compound & space group & case & experimental value & theory & remark & total magnetic moment per atom [μ_B/atom] \\
\hline
half-Heusler AuMnSb & - & at the lattice parameters of MnPtSb & - & vdW-DF-cx & - & 1.51 \\
monoclinic V2MnSrO7 & P21, monoclinic & - & - & PBE+U & - & 0.46 \\
orthorhombic NiCoFeMn & Pmm2, orthorhombic & - & NiCoFeMn (fcc, Fm-3m): saturation moment per atom 0.19 μB (as-cast, not at 0 K) & DFT (PBEsol) & not the ground state & 0.92 \\
hexagonal VSeTe & P-6m2, hexagonal & - & - & r2SCAN+rVV10 & - & 0.35 \\
monoclinic Mg3CoO4 & Pm, monoclinic & - & - & HSE06 hybrid DFT & - & 0.00 \\
orthorhombic NiPdCoMn & Pmm2, orthorhombic & - & - & DFT (PBEsol) & - & 1.55 \\
Pb2NbTiO6 & P4/mmm & +3% uniaxial strain along [110] & - & DFT (PBE) & - & 0.00 \\
cubic SnCoF6 & Fm-3m, cubic & - & - & r2SCAN+rVV10 & - & 0.38 \\
orthorhombic VZr2HfN4 & Pmm2, orthorhombic & - & - & DFT (PBE) & - & 0.18 \\
rhombohedral manganese orthotellurate (Mn3TeO6) & R-3, rhombohedral & -0.75% isotropic strain within the (11-20) plane & - & r2SCAN meta-GGA & not the ground state & 1.50 \\
monoclinic Cr4PbO9 & P2/c, monoclinic & - & - & r2SCAN meta-GGA & - & 0.71 \\
tetragonal NiFeB2 & I-4m2, tetragonal & - & - & DFT (PBEsol) & - & 0.22 \\
hexagonal CuRh & P-6m2, hexagonal & +2% isotropic strain within the (0001) plane & - & revPBE & doubtful & 0.18 \\
cubic CdCo4Mn3O12 & Im-3, cubic & - & - & PBE+U & - & 0.95 \\
tetragonal manganese dioxide (MnO2) & P42nm, tetragonal & -0.5% strain applied along the [110] axis & - & DFT (PBE) & - & 0.00 \\
tetragonal CrHgSr2S4 & P4/mmm, tetragonal & sheared by +1.5% between the [001] and [100] axes & - & DFT (PBEsol) & - & 0.00 \\